Simulation summary

With GGA-PBE, we obtain for ordered SiTe0.5S1.5 (C2) a hole effective mass (harmonic mean over directions) of 1.903 m_e.